Calculated properties

NiTiTe2 (Pmna) was studied in r2SCAN+rVV10, where its Fermi-level DOS projected onto Ni 3d orbitals (per eV per Ni atom) equals 0.17, its Fermi-level DOS projected onto Ti 3d orbitals (per eV per Ti atom) equals 0.44, its Fermi-level DOS projected onto Te 5s orbitals (per eV per Te atom) equals 0.006 and its Fermi-level DOS projected onto Te 5p orbitals (per eV per Te atom) equals 0.13.
YbIn2P2 (R-3m) was studied in DFT (r2SCAN), where its Fermi-level DOS projected onto Yb 5d orbitals (per eV per Yb atom) equals 0.010, its Fermi-level DOS projected onto Yb 4f orbitals (per eV per Yb atom) equals 0.18, its Fermi-level DOS projected onto In 5s orbitals (per eV per In atom) equals 0.025, its Fermi-level DOS projected onto In 5p orbitals (per eV per In atom) equals 0.003 and its Fermi-level DOS projected onto P 3p orbitals (per eV per P atom) equals 0.024.
Y3Fe2Sn4 (P-1) was studied in DFT (r2SCAN), where its Fermi-level DOS projected onto Y 4d orbitals (per eV per Y atom) equals 0.52, its Fermi-level DOS projected onto Fe 3d orbitals (per eV per Fe atom) equals 0.55, its Fermi-level DOS projected onto Sn 5s orbitals (per eV per Sn atom) equals 0.010 and its Fermi-level DOS projected onto Sn 5p orbitals (per eV per Sn atom) equals 0.14.
Y2ScInC (P4/mmm) was studied in DFT (r2SCAN), where its Fermi-level DOS projected onto Y 4d orbitals (per eV per Y atom) equals 0.12, its Fermi-level DOS projected onto Sc 3d orbitals (per eV per Sc atom) equals 0.14, its Fermi-level DOS projected onto In 5s orbitals (per eV per In atom) equals 0.001, its Fermi-level DOS projected onto In 5p orbitals (per eV per In atom) equals 0.072 and its Fermi-level DOS projected onto C 2p orbitals (per eV per C atom) equals 0.006.
Within DFT (r2SCAN), Ni2Pt (Pnma) is found to have a Fermi-level DOS projected onto Ni 3d orbitals (per eV per Ni atom) of 1.33 and a Fermi-level DOS projected onto Pt 5d orbitals (per eV per Pt atom) of 0.48.
Sc3Rh4Cu (R-3m) was studied in DFT (r2SCAN), where its Fermi-level DOS projected onto Sc 3d orbitals (per eV per Sc atom) equals 0.22, its Fermi-level DOS projected onto Rh 4d orbitals (per eV per Rh atom) equals 0.37 and its Fermi-level DOS projected onto Cu 3d orbitals (per eV per Cu atom) equals 0.18.
Ti6RhSn2 (P-62m) was studied in DFT (r2SCAN), where its Fermi-level DOS projected onto Ti 3d orbitals (per eV per Ti atom) equals 1.09, its Fermi-level DOS projected onto Rh 4d orbitals (per eV per Rh atom) equals 0.24, its Fermi-level DOS projected onto Sn 5s orbitals (per eV per Sn atom) equals 0.008 and its Fermi-level DOS projected onto Sn 5p orbitals (per eV per Sn atom) equals 0.12.
Within DFT (r2SCAN), SrLaRh2O6 (Imm2) is found to have a Fermi-level DOS projected onto Sr 4d orbitals (per eV per Sr atom) of 0.039, a Fermi-level DOS projected onto La 5d orbitals (per eV per La atom) of 0.066, a Fermi-level DOS projected onto La 4f orbitals (per eV per La atom) of 0.019, a Fermi-level DOS projected onto Rh 4d orbitals (per eV per Rh atom) of 1.13 and a Fermi-level DOS projected onto O 2p orbitals (per eV per O atom) of 0.25.
Within DFT (r2SCAN), HfMn3B2 (P6/mmm) is found to have a Fermi-level DOS projected onto Hf 5d orbitals (per eV per Hf atom) of 0.44, a Fermi-level DOS projected onto Mn 3d orbitals (per eV per Mn atom) of 0.63 and a Fermi-level DOS projected onto B 2p orbitals (per eV per B atom) of 0.079.
Ca4PuH10 (R-3m) was studied in DFT (r2SCAN), where its Fermi-level DOS projected onto Ca 3d orbitals (per eV per Ca atom) equals 0.039, its Fermi-level DOS projected onto Pu 6d orbitals (per eV per Pu atom) equals 0.24, its Fermi-level DOS projected onto Pu 5f orbitals (per eV per Pu atom) equals 0.15 and its Fermi-level DOS projected onto H 1s orbitals (per eV per H atom) equals 0.001.
Y2MgNi3Ge4 (P-4m2) was studied in DFT (r2SCAN), where its Fermi-level DOS projected onto Y 4d orbitals (per eV per Y atom) equals 0.39, its Fermi-level DOS projected onto Ni 3d orbitals (per eV per Ni atom) equals 0.45, its Fermi-level DOS projected onto Ge 4s orbitals (per eV per Ge atom) equals 0.043 and its Fermi-level DOS projected onto Ge 4p orbitals (per eV per Ge atom) equals 0.27.
Co2Zn2B (P4/mbm) was studied in DFT (r2SCAN), where its Fermi-level DOS projected onto Co 3d orbitals (per eV per Co atom) equals 0.21, its Fermi-level DOS projected onto Zn 3d orbitals (per eV per Zn atom) equals 0.002 and its Fermi-level DOS projected onto B 2p orbitals (per eV per B atom) equals 0.013.
CrPd5Bi (P4/mmm) was studied in DFT (r2SCAN), where its Fermi-level DOS projected onto Cr 3d orbitals (per eV per Cr atom) equals 1.88, its Fermi-level DOS projected onto Pd 4d orbitals (per eV per Pd atom) equals 0.47, its Fermi-level DOS projected onto Bi 6s orbitals (per eV per Bi atom) equals 0.088 and its Fermi-level DOS projected onto Bi 6p orbitals (per eV per Bi atom) equals 0.33.
Pd6Sn2Te (P-62m) was studied in DFT (r2SCAN), where its Fermi-level DOS projected onto Pd 4d orbitals (per eV per Pd atom) equals 0.21, its Fermi-level DOS projected onto Sn 5s orbitals (per eV per Sn atom) equals 0.051, its Fermi-level DOS projected onto Sn 5p orbitals (per eV per Sn atom) equals 0.39, its Fermi-level DOS projected onto Te 5s orbitals (per eV per Te atom) equals 0.097 and its Fermi-level DOS projected onto Te 5p orbitals (per eV per Te atom) equals 0.39.
RuBiAsO (P4/nmm) was studied in DFT (r2SCAN), where its Fermi-level DOS projected onto Ru 4d orbitals (per eV per Ru atom) equals 0.84, its Fermi-level DOS projected onto Bi 6s orbitals (per eV per Bi atom) equals 0.005, its Fermi-level DOS projected onto Bi 6p orbitals (per eV per Bi atom) equals 0.099, its Fermi-level DOS projected onto As 4s orbitals (per eV per As atom) equals 0.021, its Fermi-level DOS projected onto As 4p orbitals (per eV per As atom) equals 0.19 and its Fermi-level DOS projected onto O 2p orbitals (per eV per O atom) equals 0.039.
LaNiO3 (I4/mcm) was studied in r2SCAN+U, where its Fermi-level DOS projected onto La 5d orbitals (per eV per La atom) equals 0.005, its Fermi-level DOS projected onto La 4f orbitals (per eV per La atom) equals 0.004, its Fermi-level DOS projected onto Ni 3d orbitals (per eV per Ni atom) equals 0.16 and its Fermi-level DOS projected onto O 2p orbitals (per eV per O atom) equals 0.13.